Simulation summary

carbon (C) (Fd3̄m), boron at a substitutional site paired with nitrogen at a substitutional site, charge-state-specific ground-state geometry / DFT-HSE06 / lowest principal value of the elastic dipole tensor for q = -1, EF = E_VBM (positive = expansive) 1.5 eV / middle of the three eigenvalues of the elastic dipole P, charge state q = -1, Fermi level pinned at the VBM, P > 0 for expansion 1.6 eV / largest elastic dipole eigenvalue at charge -1, Fermi energy at the valence-band maximum (positive if the lattice expands) 24.2 eV
cubic indium oxide, osmium-for-indium substitution, charge-state-specific ground-state geometry / DFT-HSE06 (remark: the supercell may bias an open shell's anisotropy; not checked against measurements) / lowest principal value of the elastic dipole tensor for q = +2, EF = E_VBM (positive = expansive) -4.8 eV / middle of the three eigenvalues of the elastic dipole P, charge state q = +2, Fermi level pinned at the VBM, P > 0 for expansion -4.8 eV / largest elastic dipole eigenvalue at charge +2, Fermi energy at the valence-band maximum (positive if the lattice expands) -0.9 eV